optB88-vdW predicts that a neutral zirconium monovacancy (V_Zr) in Zr-Rh-Ni-In compound ZrRhNiIn (F4̄3m, #216) (periodic cell with 32 atoms) has an average DOS within approximately ±0.4 eV of the Fermi level of 0.781 states/eV per atom.

r2SCAN+SOC predicts that a neutral iridium monovacancy (V_Ir) (site 3 of 3) in lanthanum iridium tin germanide La₂Ir₄Sn₃Ge (P4̄m2, #115) (periodic cell with 30 atoms) has an average DOS within approximately ±0.4 eV of the Fermi level of 0.512 states/eV per atom.

PBEsol predicts that the iridium platinum boride IrPt₃B₈ (Fmm2, #42) has an average DOS within approximately ±0.4 eV of the Fermi level of 0.321 states/eV per atom.

PBEsol predicts that a neutral platinum antisite on the chromium site (Pt_Cr) in Cr-Pt-Pd compound CrPt₂Pd (P4/mmm, #123) (periodic cell with 32 atoms) has an average DOS within approximately ±0.4 eV of the Fermi level of 1.190 states/eV per atom, a spin polarisation in the vicinity of the Fermi level of 45.64 %, a total spin moment ms of the cell of 16.26 Bohr magnetons and a maximum local spin moment of 2.689 Bohr magnetons.

PBEsol predicts that Ga substituting for B in Hf2Ru6B (Fm-3m) (1 in 4) has an average DOS within approximately ±0.4 eV of the Fermi level of 1.074 states/eV per atom.

HSE06 predicts that silver replacing ruthenium (Ag_Ru) in Mo-Ru-Al compound Mo₂RuAl₅ (P4/mmm, #123) (1/4 substitution) has an average DOS within approximately ±0.4 eV of the Fermi level of 0.395 states/eV per atom.

PBEsol gives a neutral nickel monovacancy (V_Ni) in Ti-Pd-Ni compound TiPdNi₄ (F4̄3m, #216) (periodic cell with 24 atoms) an average DOS within approximately ±0.4 eV of the Fermi level of 1.206 states/eV per atom, a spin polarisation in the vicinity of the Fermi level of -9.31 %, a total spin moment ms of the cell of 1.835 Bohr magnetons and a maximum local spin moment of 0.182 Bohr magnetons.

r²SCAN predicts that Ru substituting for Cu in orthorhombic Cu2GeSe3 (Imm2) (1 in 10) has an average DOS within approximately ±0.4 eV of the Fermi level of 0.260 states/eV per atom.